- a bilayer of α-In2Se3 (fourfold side down) on α-In2Se3 (fourfold side up) sliding from AcBbA BcCaB to AcBbA CaAbC stacking, at +2% biaxial strain, sites lettered from the bottom, anions in capitals: optB86b-vdW (remark: not checked against measurements; a layer's own planes slip at some shifts, so it may keep its form only by symmetry; sensitive to the choice of valence shells; a change to the β form may be easier than sliding) sliding barrier 24.16 meV per unit cell, sliding barrier per area 1.637 meV/Å²